First-principles data

At the PET-OMAD-S (machine-learned potential) level, Cu3BrI2 (space group #44) (remark: without LO-TO splitting) shows a highest Γ-point phonon frequency of 169 cm^-1. At the GGA-PBEsol level, a (110)-oriented TaVWSi6 surface (space group #107) (4.5 Å film) shows an average distance from each atom to its closest neighbor of 2.495 angstrom, a z_max − z_min of the slab's atomic positions of 2.562 angstrom and a minimum distance between any two atoms of 2.424 angstrom. According to LDA, a (100)-oriented GaSb surface (space group #119) (21.8 Å film) (remark: doubtful) has a mean density of states in a window of roughly ±0.2 eV centred on E_F of 0.372 states/eV per atom. According to GGA-PBEsol, HfZr2O6 (space group #5) has a computed band gap E_g of 4.64 eV. According to LDA, a (10-10)-oriented Cu2Al3 surface (space group #164) (7.2 Å film) has a mean density of states in a window of roughly ±0.2 eV centred on E_F of 0.411 states/eV per atom. At the GGA-PBEsol level, a sheet of VCrBr5Cl shows an average distance from each atom to its closest neighbor of 2.426 angstrom, a geometric thickness (center to center of the outermost atoms) of 2.940 angstrom, a unit-cell parameter a of 6.229 angstrom, a length of lattice vector b of 6.267 angstrom, an average distance from Cl to its 2 nearest neighbors of 2.341 angstrom and an average distance from Br to its 2 nearest neighbors of 2.493 angstrom. According to rVV10, the Sb(Ta) defect in TaWS3Se (space group #156) (1 in 4) has a mean density of states in a window of roughly ±0.4 eV centred on E_F of 0.243 states/eV per atom. According to LDA, TaWTe4 (space group #8) has a mean density of states in a window of roughly ±0.2 eV centred on E_F of 0.516 states/eV per atom. At the GGA-PBEsol level, Hf2Sn2Te3SSe4 (space group P1) shows a m_h* (harmonic average over directions) of 0.719 m₀. At the PBE+D3(BJ) level, Ti5AlI2 (space group I4/mmm) shows a volume of 21.1 Å^3/atom. At the GGA-PBEsol level, Cu2ScInW4O16 (space group #5) shows a m_h* (harmonic average over directions) of 1.955 m₀ and a mixing energy relative to CuInW2O8 and CuScW2O8 in the C2/c structure of 0.567 meV/atom. At the GGA-PBE level, the (010) surface of Hf2CuAl3 (space group Cm) (6.4 Å film) (remark: doubtful: it includes the strain energy of another functional's geometry) shows a γ_surf of 1.71 J m⁻².